harmonic transition-state theory on rev-vdW-DF2 gives the reaction CCHC* → CHC* + C* on Ru(0001) precovered with 3.9 CO per nm² (simulation cell of 1.02 nm² in the surface plane) (remark: this method missed its lab check on clean surfaces' barriers) a log10 of the forward rate constant in s⁻¹ (200 °C) of 3.0, a log10 of the forward rate constant in s⁻¹ (300 °C) of 4.9, a log10 of the forward rate constant in s⁻¹ (400 °C) of 6.2 and a log10 of the backward rate constant in s⁻¹ (300 °C, per site at unit coverages) of 2.7.